* α-cristobalite SiO$_2$(101) surface with 4.9 single silanol groups per nm², surface O atom (bonded to H and Si, and to Al of the adsorbate; level with the adsorbate-free surface's top heavy atom) beside the adsorbed product of the step O-AlCl2* + NH3 → O-AlCl(NH2)* + HCl (earlier: AlCl3 monomer binds at O-H and loses Cl as HCl), coverage 0.61 per nm²: r²SCAN+rVV10 (remark: the product may have lower forms) internuclear distance of the oxygen-hydrogen bond 0.97 Å, internuclear distance of the oxygen-silicon bond 1.70 Å, O–Al bond length to the adsorbate 1.93 Å
* amorphous Al$_2$O$_3$ with 7.2 OH groups/nm², surface O atom (bonded to H and 2 Al; accepting an H bond from O, donating an H bond to Cl, donating an H bond to O; 2.5 Å below the adsorbate-free surface's top heavy atom) beside reacted ClF3 (split into ClFO (with O from the slab, with no bond to the surface) and 2 × F (on Al)), coverage 0.90 per nm²: r²SCAN+rVV10 (remark: one small patch, and a learned potential made the glass; the surface is metastable, as it has a lower form; other products may be lower) internuclear distance of the oxygen-hydrogen bond 1.02 Å, smallest bonded O–Al distance 1.80 Å, d$_{max}$(O–Al) 1.83 Å, H···O distance as donor D in D–H···O 1.54 Å, H···Cl distance as donor D in D–H···Cl 2.32 Å, H···A distance as acceptor A in O–H···A 1.97 Å
* monoclinic HfO$_2$($\bar{1}$11) fluorinated to 18.3 F atoms/nm², O atom (bonded to H and C, and to Hf of the surface; donating an H bond to F) of intact adsorbed iPrOH, coverage 0.76 per nm²: r²SCAN+rVV10 (remark: the surface is metastable, as it has a lower form; a bond of the surface opens) internuclear distance of the oxygen-hydrogen bond 0.98 Å, internuclear distance of the oxygen-carbon bond 1.49 Å, oxygen–hafnium bond distance to the surface 2.21 Å, H···F distance as donor D in D–H···F 1.62 Å, height h above the top non-H atom of the adsorbate-free slab 0.0 Å